Computed values

orthorhombic BaSnGe2 (Cmcm, No. 63)
functional: LDA
volume: 25.7 Å^3/atom

trigonal InGaPSb (P3m1, No. 156), lead dopant on an indium site, on 1 of 9 sublattice sites
functional: LDA
mean density of states in a window of roughly ±0.4 eV centred on E_F: 0.210 states/eV per atom

rhombohedral Cd5ZnSe6 (R3, No. 146), bismuth dopant on a cadmium site (site 2 of 3), on 1 of 10 sublattice sites
functional: AM05
energy of substitution: 1.90 eV

cubic LuPd3 (Pm-3m, No. 221), neutral palladium-on-lutetium antisite, 32-atom cell, Pd-rich growth conditions
functional: PBEsol
E_f: 0.51 eV

nevskite (BiSe) (P-3m1, No. 164), neutral bismuth-on-selenium antisite (site 3 of 3), periodic cell with 36 atoms
functional: SCAN
remark: doubtful
total spin magnetic moment of the cell: 0.000 μB
highest spin magnetic moment among all atomic sites: 0.000 μB

tetragonal SnSb (P4/mmm, No. 123)
functional: PBE
formation enthalpy: 0.03 eV per atom

orthorhombic CoNi2Si6 (Immm, No. 71)
functional: LDA
remark: doubtful: it includes the strain energy of another functional's geometry
formation enthalpy: -0.46 eV per atom

A15 Zr3Au
functional: r2SCAN
theoretical VBM–CBM gap: 0.00 eV
expt.: band gap = 0 eV (a metal, no gap)

Na5Cl4Br (C2/m), K substituting for Na (site 3 of 3), 1 in 15
functional: PBEsol
remark: doubtful: it relaxed to a cell whose proportions differ from the given one's by over 8%
energy of substitution: -0.12 eV

zincblende AlP(1 1 0) (F-43m, No. 216), 5.8 Å thick
functional: PBE+D3
IP: 5.35 eV

monoclinic Fe4Co (C2/m, No. 12)
functional: EAM (force field)
volume: 11.6 Å^3/atom

hexagonal Rb3Bi (P63/mmc, No. 194)
functional: PBE
remark: doubtful
mean density of states in a window of roughly ±0.2 eV centred on E_F: 0.082 states/eV per atom

hexagonal HfZrN2(11-20) (P-6m2, No. 187), 9.4 Å thick
functional: RPBE
remark: doubtful: it includes the strain energy of another functional's geometry
surface energy σ: 2.28 J/m²

TiO2(B), (1 0 0)-oriented surface, 11.7 Å thick
functional: r2SCAN+rVV10
IP: 7.87 eV
expt.: TiO2 (anatase, I41/amd): ionisation energy = 7.3 eV (valence band maximum relative to vacuum)

Si2GeN4 (P21/m)
functional: PBE+D3(BJ)
theoretical maximum bandgap in the neighbourhood of the Fermi energy: 3.927 eV
theoretical highest occupied to lowest unoccupied eigenvalue gap: 3.927 eV

Ge7C (P3m1)
functional: revTPSS
mean density of states in a window of roughly ±0.4 eV centred on E_F: 0.134 states/eV per atom

rocksalt ScS(1 1 0), 9.1 Å thick
functional: PBEsol
mean density of states in a window of roughly ±0.2 eV centred on E_F: 0.713 states/eV per atom

tetragonal MgTa2O6 (P42/mnm, No. 136)
functional: PBE
remark: doubtful: it includes the strain energy of another functional's geometry
formation enthalpy: -2.89 eV per atom

tetragonal AlIn(1 0 1) (P4/mmm, No. 123), 10.3 Å thick
functional: PET-OMat-S (machine-learned potential)
surface energy σ: 0.26 J/m²

tetragonal ZrTiO4 (I-4m2, No. 119)
functional: PBEsol
a: 3.887 angstrom
lattice parameter c: 10.15 angstrom
mass density: 4.400 g/cm^3
⟨d_NN⟩: 1.980 angstrom
average distance d_avg from Zr to the 6 nearest atoms: 2.074 angstrom
expt.: ZrTiO4 (orthorhombic, Pbcn): density = 5.15 g/cm³ (theoretical density from unit cell)

monoclinic PdAs2 (C2/c, No. 15), gold dopant on a palladium site, on 1 of 18 sublattice sites
functional: r2SCAN+D3(BJ)-ATM
remark: doubtful: it includes the strain energy of another functional's geometry
energy of substitution: 0.86 eV

wurtzite HgTe (P63mc)
functional: PBEsol
a: 4.597 angstrom
lattice parameter c: 7.543 angstrom
mass density: 7.895 g/cm^3
⟨d_NN⟩: 2.818 angstrom
shortest nearest-neighbor distance: 2.818 angstrom
expt.: HgTe (F-43m): density = 8.08 g/cm³ (single crystal, 298 K)

monoclinic SnSi4C3Ge2 (Cm, No. 8), aluminum dopant on a silicon site (site 4 of 4), on 1 of 12 sublattice sites
functional: GFN1-xTB (tight binding)
mean density of states in a window of roughly ±0.4 eV centred on E_F: 0.139 states/eV per atom

MoAsBr, sulfur dopant on a bromine site in a sheet, on 1 of 12 sublattice sites
functional: PBEsol
remark: doubtful
vacuum work function: 5.85 eV